Computed values

formula & space group & functional & result \\
\hline
Pd3P2S8 & P-3m1, trigonal & r²SCAN+SOC & hole-band spin splitting 0.00 meV; valence-band spin-splitting coefficient α 0.00 eV Å; magnitude of the conduction-band spin splitting 0.00 meV; spin-splitting parameter α of the conduction band 0.00 eV Å \\
Sr3Rh4Bi4 & I-43m & r²SCAN+rVV10 & E_form -0.50 eV atom⁻¹ \\
La5YGa6 & Cmmm, orthorhombic & r2SCAN & imaginary part of the interband dielectric function at 0.5 eV 11; imaginary part of the interband dielectric function at 0.75 eV 27; imaginary part of the interband dielectric function at 1 eV 44; imaginary part of the interband dielectric function at 1.25 eV 50; imaginary part of the interband dielectric function at 1.5 eV 40; imaginary part of the interband dielectric function at 2 eV 24 \\
BaIn2Ga4 & Immm, orthorhombic & r2SCAN & average Bader volume per Ba atom 26.5 Å^3; average Bader volume per In atom 26.8 Å^3; average Bader volume per Ga atom 22.6 Å^3 \\
IrPd4Pt4 & I4/mmm, tetragonal & r2SCAN & average Bader volume per Ir atom 15.2 Å^3; average Bader volume per Pd atom 14.1 Å^3; average Bader volume per Pt atom 15.9 Å^3 \\
Cs3Pu2Br7 & Cmmm, orthorhombic & r²SCAN+rVV10 & Pu–Br nearest-neighbor distance 2.88 angstrom; Cs–Br nearest-neighbor distance 3.79 angstrom \\
Ba2Ga3Sn & Pmm2, orthorhombic & r2SCAN & unscreened free-carrier plasma energy ħω_p 2.48 eV; minimum unscreened plasma energy over polarizations 2.32 eV; lowest plasmon energy ħω_pl 10.64 eV; negative of the ratio of the real to the imaginary part of the permittivity at 633 nm 0.03; solar absorptance of an opaque sample 56 %; light transmittance τv of a 10 nm layer 37 % \\
HgH2S & C2/m, monoclinic & r²SCAN+rVV10 shifted to the HSE06 gap & refractive index extrapolated to infinite wavelength 2.48; electronic contribution to the dielectric constant 6.14; refractive index at a wavelength of 589 nm 2.98; long-wavelength Δn 0.371; Δn(589 nm) 0.875; photon energy hν at the 1 per micron onset of direct absorption 2.51 eV \\
Sr3Cu2Ga4 & C2/m, monoclinic & r2SCAN & E_form -0.38 eV atom⁻¹ \\
RbMg4Mn6O15 & Im-3m, cubic & r²SCAN+U & E_form -2.34 eV atom⁻¹ \\
Mg5Ni & Pmma, orthorhombic & r2SCAN & partial DOS of Ni 3d states at EF per eV and Ni atom 0.47 \\
Tl2U3O8(IO3)4 & P-1, triclinic & r²SCAN shifted to the HSE06 gap & index of refraction at 589 nm almost perpendicular to the ab-plane 1.94; n (λ = 589 nm, E at 24° to a) 2.07; 589 nm refractive index along an indicatrix axis inclined at 26° to b 2.10 \\
VMoO5 & Cm, monoclinic & r²SCAN+U & modulus of rigidity 53.8 GPa; Young modulus 134 GPa; negative ratio of transverse to axial strain 0.24; crystallographic density Dx 4.44 g/cc; bulk modulus (K) 69.1 GPa; universal anisotropy index A^U 2.0 \\
GdNi4B & P6/mmm, hexagonal & r2SCAN & volume 12.3 Å³ per atom \\
Sc5ZnAl4 & P4/mmm, tetragonal & r2SCAN & partial DOS of Sc 3d states at EF per eV and Sc atom 0.68; partial DOS of Zn 3d states at EF per eV and Zn atom 0.019; partial DOS of Al 3p states at EF per eV and Al atom 0.13 \\
(O2)BiF6 & P-1, triclinic & r²SCAN+rVV10 & average net Bader charge per Bi atom 3.01 e; average net Bader charge per O atom 0.31 e; average net Bader charge per F atom -0.61 e \\
Sc3Mg3Pd2Au & P-62m, hexagonal & r2SCAN & D(EF) with spin-orbit interaction 0.81 per eV per atom \\
ScZrAg6 & Pmm2, orthorhombic & r2SCAN & E_form -0.12 eV atom⁻¹ \\
BaRh4As12 & Im-3, cubic & r2SCAN & unscreened plasma frequency 2.28 eV; vF,rms 2.88 ×10⁵ m/s; bulk resistivity × electron mean free path 30.1 ×10⁻¹⁶ Ω m² \\
Zr2TiNi2Pd2As4 & Pm & r2SCAN & bulk resistivity times mean free path along the axis where the product is largest 317 ×10⁻¹⁶ Ω m² \\
Cr3AsN & I4/mcm, tetragonal & r2SCAN & optical absorption per unit volume of a small spherical particle in water between 400 and 700 nm 13 μm²/μm³; optical absorption per unit volume of a small spherical particle in water between 700 and 1350 nm 5.3 μm²/μm³ \\
CaMg2Sn2 & I4/mmm, tetragonal & r2SCAN & modulus of rigidity 9.3 GPa; Young modulus 26.1 GPa; negative ratio of transverse to axial strain 0.40; crystallographic density Dx 4.02 g/cc; bulk modulus (K) 43.5 GPa; universal anisotropy index A^U 13 \\
Fe2Rh9Pd & P4/mmm, tetragonal & r2SCAN & average net Bader charge per Fe atom 0.79 e; average net Bader charge per Rh atom -0.17 e; average net Bader charge per Pd atom -0.07 e \\
Ni2GeF8 & C2/m, monoclinic & r²SCAN+U & volume 11.1 Å³ per atom \\
C7H5Cl2NO2 & P212121, orthorhombic & r²SCAN+rVV10 & E_form -0.22 eV atom⁻¹ \\
NbRhPt4 & C2/m & r2SCAN & single-crystal elastic constant C11 427 GPa; single-crystal elastic constant C12 199 GPa; single-crystal elastic constant C13 188 GPa; single-crystal elastic constant C22 416 GPa; single-crystal elastic constant C23 188 GPa; single-crystal elastic constant C33 455 GPa \\
LaRuSn3 & Pm-3n & r2SCAN & ruthenium electric field gradient (Vzz) 6.83 ×10²¹ V/m²; (Vxx − Vyy)/Vzz at the Ru site 0.00; unsigned quadrupole coupling constant (QCC) of Ru 76.0 MHz; highest-frequency Ru NQR line 22.8 MHz; tin electric field gradient (Vzz) 18.4 ×10²¹ V/m²; (Vxx − Vyy)/Vzz at the Sn site 0.91 \\
eta-W6Fe6C & - & r2SCAN & average net Bader charge per W atom 0.43 e; average net Bader charge per Fe atom -0.13 e; average net Bader charge per C atom -1.76 e \\
Ba3Bi2O8 & R-3m, rhombohedral & r2SCAN & O 2p electron count per atom (filled states) 5.1; barycentre of the filled part of the O 2p band referenced to the valence band edge Ev -1.20 eV \\
SrDy2O4 & Pnma & r2SCAN & Dy 5d electron count per atom (filled states) 1.3; barycentre of the filled part of the Dy 5d band referenced to the valence band edge Ev -2.03 eV; O 2p electron count per atom (filled states) 5.0; barycentre of the filled part of the O 2p band referenced to the valence band edge Ev -1.41 eV \\
Cs2HfSeS2 & Cmcm & r²SCAN+rVV10 & Hf–Se nearest-neighbor distance 2.48 angstrom; Hf–S nearest-neighbor distance 2.50 angstrom; Cs–S nearest-neighbor distance 3.49 angstrom \\
Pd3BiSe & Imma, orthorhombic & r2SCAN & intensity reflection coefficient at 450 nm 46 %; intensity reflection coefficient at 550 nm 56 %; intensity reflection coefficient at 633 nm 60 %; intensity reflection coefficient at 650 nm 61 % \\